Calculated properties

| Crystal | Symmetry | Case | Functional | Remark | Electron affinity [eV] |
|---|---|---|---|---|---|
| (11$\bar{2}$0) YGaSe$_2$ surface | R$\bar{3}$m, No. 166 | 6.0-Å-thick slab | WC | - | 3.54 |
| (010) Sn$_2$Te$_5$ surface | C2/m, No. 12 | 4.3-Å-thick slab | BEEF-vdW | - | 4.11 |
| (11$\bar{2}$0) ilmenite ZnSnO$_3$ surface | - | 10.6-Å-thick slab | HSE | - | 4.98 |
| Ca$_2$PbI$_6$ | P$\bar{3}$1m, No. 162 | sheet, 3 ML | vdW-DF3-opt1 | - | 3.25 |
| TlInF3 | I4/mmm | (100) surface, 8.6 Å film | HSE | - | 2.70 |
| Ca2PtO4 | Pbam | (100) surface, 8.6 Å film | GGA-PBEsol | - | 3.79 |
| (100) In$_2$Ga$_2$AlN$_5$ surface | C2, No. 5 | 11.1-Å-thick slab | GGA-PBEsol | - | 3.83 |
| (100) Bi$_2$Se$_2$Te surface | Immm, No. 71 | 12.7-Å-thick slab | r²SCAN | - | 4.24 |
| (111) Cs$_2$PoAt$_6$ surface | Fm$\bar{3}$m, No. 225 | 13.8-Å-thick slab | optB88-vdW | - | 4.43 |
| (001) Rb$_2$CdF$_4$ surface | I4/mmm, No. 139 | 13.8-Å-thick slab | PBEsol+D3 | - | 1.63 |
| Cd2Zn3Se2Te3 | Cm | (010) surface, 4.3 Å film | HSE | - | 3.06 |
| GaAlSe$_3$ | C2/m, No. 12 | sheet, 2 ML | r2SCAN+D4 | - | 4.32 |
| (11$\bar{2}$0) RbZnP surface | P6$_3$/mmc, No. 194 | 4.1-Å-thick slab | GGA-PBEsol | - | 1.67 |
| Al2CS | I-42d | (110) surface, 5.3 Å film | GGA-PBEsol | - | 4.28 |
| Bi3SbSe6 | P21/m | (010) surface, 8.2 Å film | HSE | - | 3.72 |
| (110) B$_4$CO$_4$ surface | I$\bar{4}$, No. 82 | 8.1-Å-thick slab | r²SCAN | - | 2.51 |
| (100) Ga$_2$AlAs$_3$ surface | C2, No. 5 | 18.0-Å-thick slab | PBEsol+D3 | - | 4.05 |
| NbS$_3$-I | P$\bar{1}$, No. 2 | sheet, 1 layer thick | GAM | - | 4.26 |
| (11$\bar{2}$0) Pb$_2$SnSeTe$_2$ surface | P3m1, No. 156 | 8.9-Å-thick slab | HSE | - | 3.56 |
| Mo2SSe3 | - | sheet | r2SCAN+D3(BJ) | doubtful | 4.23 |
| CuSO$_4$ | - | N$_{\mathrm{O}}$ defect (1-fold site) in a sheet, 1 of 16 replaced | GGA-PBEsol | not the ground state; doubtful | 7.15 |
| (100) ordered CdS$_{0.5}$Se$_{0.5}$ surface | Pmmn, No. 59 | 3.9-Å-thick slab | N12-SX | doubtful: this k-mesh is coarse for a metal | 3.85 |
| MnSn$_2$O$_2$Cl$_2$ | - | sheet | HSE | - | 3.09 |
| (11$\bar{2}$0) MgLa$_2$VO$_6$ surface | R$\bar{3}$, No. 148 | 5.5-Å-thick slab | r²SCAN | - | 2.57 |